DFT results

| Compound | Symmetry | Case | Theory | Remark | Result |
|---|---|---|---|---|---|
| InGaAlN3 | P3m1 | (11-20) surface, 4.9 Å film | GGA-PBE | - | electron affinity 4.4 eV |
| SnGeO4 | Cmmm | neutral Sn vacancy, 24-atom cell, from the pure elements | GGA-PBEsol | - | defect formation energy 11.1 eV |
| Hf2N2ClBr | R3m | neutral Br vacancy, 24-atom cell, from the pure elements | SevenNet-0+D3(BJ) (machine-learned potential) | - | defect formation energy 3.0 eV |
| rhombohedral InGaZnO4 (IGZO) | R3m, no. 160 | (11-20)-oriented surface, 6.6 Å thick film | GGA-PBEsol | - | surface energy 1.1 J/m2 |
| monoclinic ZrHf2S4Te2 | C2/m, no. 12 | - | PBE+D3(BJ) | - | energy of formation -1.4 eV/atom |
| monoclinic NbTiGe2Si2 (100) | C2, no. 5 | 4.3 Å thick film | GGA-PBE | - | work function 4.3 eV |
| YScInN3 | P3m1 | (11-20) surface, 10.1 Å film | GGA-PBE | - | surface energy 1.8 J/m2 |
| monoclinic MgSiO3 (magnesium metasilicate) | C2/m, no. 12 | (001)-oriented surface, 16.7 Å thick film | GGA-PBE | - | electron affinity 3.4 eV |
| tetragonal Al3CuLa (100) | I4mm, no. 107 | 8.5 Å thick film | GGA-PBEsol | - | work function 4.0 eV |
| trigonal ordered Cd0.5Zn0.5Te (11-20) | P3m1, no. 156 | 4.5 Å thick film | PBE+D3(BJ) | - | electron affinity 2.8 eV |
| A15 Ta3Ge | - | - | GGA-PBE | - | density of states within about 0.4 eV of the Fermi level 0.878 states/eV per atom |
| ZrTi3SO7 | Cm | - | GGA-PBEsol | - | hole mass (harmonic mean over directions) 2.268 m_e |
| L10 PdNi | P4/mmm | (110) surface, 5.6 Å film | GGA-PBEsol | - | density of states within about 0.2 eV of the Fermi level 1.708 states/eV per atom; spin polarisation near the Fermi level -68.50 %; largest spin moment on one atom 0.899 μB |
| W3MoSi8 | P2/m | neutral W vacancy (site 2 of 2), 24-atom cell | GGA-PBEsol | - | mean outward shift of the defect site's first shell of neighbours -0.059 Å; largest shift of a host atom 0.082 Å |
| orthorhombic TaTiSi4 (110) | F222, no. 22 | 6.2 Å thick film | GGA-PBEsol | - | work function 4.3 eV |
| trigonal Nb6C5N | P-31m, no. 162 | - | GGA-PBE | - | density of states within about 0.4 eV of the Fermi level 0.436 states/eV per atom; energy of mixing from NbN and NbC in the P63/mmc structure -11.02 meV/atom |
| monoclinic GaIn4BP3As3 | Cm, no. 8 | - | r²SCAN | - | hole mass (harmonic mean over directions) 0.106 m_e; energy of mixing from In4Ga2P3As3 and In4B2P3As3 in the Cm structure 5.516 meV/atom |
| monoclinic WTiZrSi6 | P2, no. 3 | neutral Zr vacancy (V_{Zr}), 36-atom host supercell, chemical potentials taken from the elemental phases | r²SCAN | - | defect formation energy 3.9 eV |
| orthorhombic NiPdGeSi (110) | Pmm2, no. 25 | 9.3 Å thick film | r²SCAN | doubtful: it includes the strain energy of another functional's geometry | surface energy 0.7 J/m2 |
| orthorhombic TaZrTi2Ge4Si4 | C222, no. 21 | - | PET-OMAD-S (machine-learned potential) | - | transverse speed of sound in a polycrystal 3.754 km/s; elastic Debye temperature 496.6 K |
| orthorhombic ordered Cd0.25Mg0.75Se0.25Te0.75 | Pmm2, no. 25 | - | PET-MAD-S 1.6 (machine-learned potential) | - | volume 32 Å³/atom |
| monoclinic ordered In0.75Ga0.25Se0.75S0.25 | Pm, no. 6 | nanosheet, 3L | PET-OMat-S+D3(BJ) (machine-learned potential) | - | cleavage energy 0.3 J/m2 |
| monoclinic ordered SnZr0.5Ti0.5S4 | P2/m, no. 10 | - | PBE+D3(BJ) | - | mean distance from Sn to its 6 nearest neighbours 2.572 Å |
| Al3Cu2Ni | - | (10-10) thin film, t_film ≈ 7 Å, surface ∥ parent {211}_cubic | GGA-PBE | - | density of states within about 0.2 eV of the Fermi level 0.401 states/eV per atom |